DFT results

| formula | case | functional | remark | result |
|---|---|---|---|---|
| Σ9 (7 7 10)/(-1 -1 14)[1-10] asymmetric tilt grain boundary in bcc Ta | - | RPBE | the same calculation in r2SCAN missed its lab check; may depend on the cell's size | grain boundary energy 1.318 J/m² |
| RuCpEt(CO)2 adsorbed on TiN(111), with a full layer of O in the places of the next N, and H on one O in three | adsorbed without dissociation, 1.08/nm² | r2SCAN+rVV10 | an idealized termination | shortest hydrogen bond (O-H···O, from the surface's H to the acceptor) 2.19 Å; largest change in Ru-C bond length on adsorption 0.019 Å |
| amorphous SiO₂ with 4.1 OH per 100 Å² of surface | reaction O-H* + Si3H8 → O-SiH(SiH3)2* + H2, supercell area 1.45 nm², p_gas = 10 Pa | transition-state theory on ωB97M-V//r2SCAN+rVV10 | not checked against measurements; one patch of a glass that a learned potential made; the slab has a lower form | log10 of the rate constant of desorption of the gaseous product in s⁻¹ (250 °C) 12.4 |
| slab model of the tetragonal Hf₀.₅Zr₀.₅O₂ (101) surface (P42/nmc, free-standing, 8 cation layers) | cations ordered in alternating Hf and Zr planes, 4 H₂O added to each face of the 45 Å² surface cell, Miller indices for a 3.6 × 3.6 × 5.2 Å cell | r2SCAN+rVV10 | not checked against measurements | mean cation Bader charge in cation layer 1 (counted from the surface, mean of both faces) 2.68 e; mean cation Bader charge in cation layer 2 (counted from the surface, mean of both faces) 2.68 e; mean cation Bader charge in cation layer 3 (counted from the surface, mean of both faces) 2.68 e; mean cation Bader charge in cation layer 4 (counted from the surface, mean of both faces) 2.68 e |